Simulation summary

Compound	Space group	System	measured	Functional	Remark	Result
Ca2Zn2SiAs	P-6m2, hexagonal	-	-	SG4	-	DOS within ~0.2 eV of E_F 0.538 states/eV per atom
TiIr4Al3 intermetallic	I4/mmm, tetragonal	-	-	DFT-HSE06	doubtful: it relaxed to a cell whose proportions differ from the given one's by over 8%	calculated band gap 0.00 eV
ordered HgS0.25Se0.25Te0.5	P-42m, tetragonal	-	-	DFT-PBEsol	doubtful	mean phonon thermal conductivity κ_ph at a temperature of 300 K 0.373 W/mK; in-plane (⊥ c) lattice thermal conductivity at 300 K 0.400 W/mK; c-axis lattice thermal conductivity at 300 K 0.317 W/mK; average lattice thermal conductivity of the isotopically pure crystal at 300 K 0.373 W/mK
CaSiN2	I-42d, tetragonal	-	CaSiN2 (orthorhombic, Pbca): optical gap 4.16 eV (powder, diffuse reflection spectrum)	DFT-HSE06	-	calculated min. direct gap 5.577 eV
Ge-III	-	+3% (001) biaxial strain, out-of-plane dimension fixed	-	N12-SX	-	calculated band gap 0.63 eV
InAl3P2SbAs	Amm2	-	-	DFT-PBEsol	-	volume per atom 24.2 A^3/atom
VIrSi (vanadium iridium silicide)	F-43m, cubic	-	-	DFT-PBEsol	-	incompressibility 220 GPa
K2Li4BiSb	Pmm2	-2.25% uniaxial strain along [001]	-	DFT-r2SCAN	-	volume per atom 28.0 A^3/atom
Rb2Pt3Se4 (rubidium platinum selenide)	Fmmm, orthorhombic	-	-	DFT-PBEsol	without LO-TO splitting	top zone-centre optical mode 237 1/cm
Li3RhO4 (lithium rhodium oxide)	Cmmm, orthorhombic	-	-	DFT-PBEsol	-	total magnetic moment per atom 0.00 μB per atom
Sc5AlN6	Pmmm	-	-	DFT-PBEsol	-	lowest zone-center optical phonon frequency (negative if imaginary) 90.80 1/cm
ordered K0.5Li0.5BeBi	P-3m1, trigonal	-	-	DFT-PBEsol	without LO-TO splitting	top zone-centre optical mode 425 1/cm